Simulation summary

compound & case & theory & remark & s-projected atomic spin population (PAW sphere) [electrons] \\
\hline
InGaZnO4 in the amorphous state & H atom (neighbours Zn at 1.80 Å (which has 4 O); nearest O at 2.31 and 2.42 Å) with the most spin in its sphere at interstitial H (charge 0; as H on metal; nearest metals Zn at 1.8 Å, Ga at 2.5 Å, Ga at 2.6 Å, Ga at 2.8 Å and Zn at 2.9 Å) & DFT-r2SCAN & a learned potential made the glass; the structure isn't a minimum in HSE06; this form is never the stable one in HSE06 & 0.278 \\